Computed values

Crystal, Space group, System, Theory, Remark, Net moment [μB/atom], measured
(112̄0) PdNiF₂ surface, R3̄m, 5.7 Å film, BLYP, -, 0.39, -
CoPt₃Ni₃, -, "thin (010)-oriented layer, about 7 Å thick (on the ordered crystal's own axes), with Ru for the outermost Pt", HSEsol, -, 1.00, -
Co3PtCu3, R3m, -, r²SCAN, -, 0.83, -
Fe9Ge, C2/m, "(010) surface, 4.0 Å film", GGA-PBEsol, -, 2.25, -
SmRh, Pm3̄m, -, GGA-PBEsol, -, 2.71, -
HfTi3Mn2, P4/mmm, "(101) surface, 5.7 Å film", GGA-PBEsol, doubtful, 0.19, -
OsAl, -, "thin (110)-oriented layer, about 11 Å thick, with Fe for the outermost Os", DFT-LDA, -, 0.44, -
MnCu₂Ga, Fm3̄m, -, PBEsol+SOC, -, 0.87, -
VO₂, Cmcm, -, optB88-vdW, -, 0.33, -
ScFeCo2Sb2, Pmn21, "(010) surface, 8.2 Å film", DFT-LDA, -, 0.52, -
RhNi₂Pt₂, C2/m, -, r²SCAN, -, 0.68, -
(112̄0) Fe surface, P6/mmm, 7.6 Å film, MGGAC, -, 2.72, -
MnVSn₂Se₈, P1̄, -, BEEF-vdW, not the ground state; doubtful: it relaxed to a cell whose proportions differ from the given one's by over 8%, 0.31, -
GdBiO₃, Cm, -, PBEsol+SOC, -, 1.39, -
Hf₂Te, -, "thin (100)-oriented layer, about 8 Å thick, with Ti for the outermost Hf", HSE, -, 0.52, -
CrRu2, C2/m, "(001) surface, 6.0 Å film", BEEF-vdW, doubtful, 0.44, -
Ti₄AgZn, -, "thin (110)-oriented layer, about 8 Å thick, with Li for the outermost Ag", HSEsol, -, 0.50, -
MnV2B4, Imm2, -, r²SCAN, -, 0.34, -
MnFe₄Ni, Amm2, -, GGA-PBEsol, -, 1.89, -
(110) Fe₅Ir surface, P4/mmm, 7.9 Å film, HISS, -, 2.71, -
(112̄0) hexagonal CsVCl₃ surface, -, 10.8 Å film, HSE, not the ground state, 0.60, -
Ag₂FeSnSeS₃, Pmn2₁, -, r²SCAN, not the ground state, 0.50, -
NaLiMnBr₄, I4̄, -, r²SCAN, -, 0.71, -
(111) VPd₃ surface, Pm3̄m, 11.1 Å film, optB86b-vdW, -, 0.26, -
Fe₄CoPd₂Ni, P4mm, -, GGA-PBEsol, -, 1.75, -
Ni₇Cu₃, C2/m, -, HSEsol, -, 0.57, "Cu0.3Ni0.7 (alloy): saturation moment per atom = 0.17 μB (150 K, 23.4 nm thick film, at 4.5 kOe, polarized neutron reflectometry)"
SrCuCrAs2, I-4m2, "(100) surface, 6.0 Å film", GGA-PBEsol, -, 0.51, -
CsPrS2, R-3m, "(11-20) surface, 8.4 Å film", PBEsol+SOC, -, 0.49, -
Co2AgCu, I4/mmm, "(100) surface, 3.6 Å film", HSE, "doubtful: the cells may be in different spin or electronic states, so their differences needn't come from the stated change", 1.04, -
NaRhF6, Fm-3m, "(001) surface, 12.5 Å film", DFT-LDA, -, 0.25, -
RhNiCu2, I-4m2, "(100) surface, 3.6 Å film", DFT-LDA, -, 0.09, -
(100) MnFeAl surface, P4/nmm, 7.0 Å film, r²SCAN, -, 2.06, -